{"compound": "second transition state in the aqueous cleavage of the Si-Br bond of Si(SiH3)3-Br (a cluster model of silicon after a halogen's etch) by HF", "system": "2 further explicit waters, etchant at 1 mol/L, associative path; at this point: Si-Br breaks and H transfer", "method": "B3LYP-D4/C-PCM", "Si–Br distance to the leaving group [Å]": 3.387, "magnitude of the unstable-mode frequency [cm⁻¹]": 68}
{"compound": "gaseous SiBr4", "method": "PBE0-D3(BJ)", "Si-Br bond length (central atom to ligand) [Å]": 2.192, "intrinsic atomic orbital (IAO) charge of the central Si atom [e]": 0.84, "net atomic charge of the central silicon atom by Bader partitioning [e]": 2.66}
{"compound": "the transition state of the gas-phase ligand exchange MoO2Br2 + Si2H6 → MoH(O)2Br + SiH3SiH2Br", "system": "singlet path", "method": "ωB97X-D3(BJ)", "distance between the Si and Br atoms of the bond being made [Å]": 2.52, "Mayer's bond order for the nascent silicon-bromine bond": 0.58}
{"compound": "the transition state of the gas-phase silylation ScBr3 + Si2H6 → Sc(SiH3)Br2 + SiH3Br", "system": "singlet path", "method": "ωB97X-D3(BJ)", "distance between the Si and Br atoms of the bond being made [Å]": 2.41, "Mayer's bond order for the nascent silicon-bromine bond": 0.73}